Simulation summary

Formula; System; Functional; Number of vacant Mo sites left; Number of vacant S sites left; Number of atoms left out of place (interstitial, shifted or on another element's site); Number of atoms that took a like atom's site; Final distance of the struck atom from its site [Å]
MoS2 (molybdenum sulfide); primary knock-on sulfur atom, 2H stacking, PKA with 3 bonded Mo, 150-atom cell, 0 K, lattice from r2SCAN+rVV10, launched along [-1 0.24 0.76 0.03] (38° from a bonded neighbour), path 0.9 Å from the S atom 3.0 Å in front, one trajectory with 18.8 eV recoil energy; r²SCAN molecular dynamics; 0.00; 1; 1; 0.00; 5.0